Calculated properties

Ag2Al2La [P4/nmm, no. 129], (100) face, film 8.8 angstroms in thickness | HSEsol | E_vac − EF: 3.9 eV
GeSe2 [I-42d, no. 122], substitutional molybdenum on the germanium site, on 1 of 10 sublattice sites | r2SCAN+D3(BJ) | ΔE_sub: 0.7 eV
Mo4Ti [R-3m, no. 166], substitutional tantalum on the titanium site, on 1 of 7 sublattice sites | HSE12s | electronic density of states near the Fermi level (within about 0.4 eV): 0.430 states/eV per atom
ordered In0.5Ga0.5Se0.5Te0.5 [P3m1, no. 156], two-dimensional structure, 3 monolayers | PBEsol+D3 (remark: doubtful: the gap is so narrow that the bands may be crossed or inverted) | theoretical smallest valence-to-conduction band gap at the same k-point: 0.053 eV
AlGaIn4Sb6 [C2, no. 5], substitutional tin on the indium site (site 1 of 4), 8.33% Sn doping | rev-vdW-DF2 | electronic density of states near the Fermi level (within about 0.4 eV): 0.411 states/eV per atom
NiPdPt2S8 [C2/m, no. 12] | r2SCAN+D3(BJ) | E_f: -0.4 eV/atom
Ti2Sn3SSe9 [Cm] | LDA | electronic density of states near the Fermi level (within about 0.4 eV): 0.406 states/eV per atom
Hg3Zn2Te5 [C2], (100) surface, 5.0 Å film | HISS | theoretical bandgap: 2.8 eV
ordered In0.25Ga0.75, (100)-oriented slab, ~8 Å thick ({110} of the parent tetragonal lattice), outermost Ga replaced by Zn | HSE06 (remark: doubtful) | electronic density of states near the Fermi level (within about 0.2 eV): 0.344 states/eV per atom
HfScZr6 [Amm2, no. 38] | TM (remark: doubtful: it includes the strain energy of another functional's geometry) | E_f: 0.0 eV/atom
AlPt3 [I4/mcm, no. 140], substitutional titanium on the aluminum site, on 1 of 8 sublattice sites | TM | electronic density of states near the Fermi level (within about 0.4 eV): 0.522 states/eV per atom
AlPb2Zr5 [I4/mcm, no. 140], (101) face, film 12.3 angstroms in thickness | PBEsol | surface energy σ: 1.7 J/m²